Calculated properties

KRbCd<sub>2</sub>O<sub>3</sub> (space group #166) (at 3 GPa) was studied in hybrid DFT (HSE06), where its calculated band gap equals 0.2 eV. Within HSE06@PBE, ordered Sn<sub>1.5</sub>Ge<sub>1.5</sub>N<sub>4</sub> (space group #6) (+3% biaxial strain in the (001) plane) is found to have a calculated band gap of 1.9 eV. Within HSE06@PBE, SnGe3Se4 (space group Pm) is found to have a calculated band gap of 1.1 eV. Within PBE+D3(BJ), ordered Sn<sub>0.75</sub>Ge<sub>0.25</sub>O<sub>2</sub> (space group #71) is found to have a calculated band gap of 0.6 eV.